Computed values

Crystal; Symmetry; Functional; Electrons' distance to the next band at their edge [eV]; Holes' least distance to the next band, among the states near their edge [eV]; Hole mass in the lightest direction [mₑ]; Distance from the holes' edge to the other spin's [eV]; Holes' distance to the next band at their edge [eV]
Na2ZnRhO4; P2/c; a calculation of effective masses (r2SCAN on HSE06's structure, without spin-orbit coupling); 0.12; 0.00; 2.69; 0.00; 0.25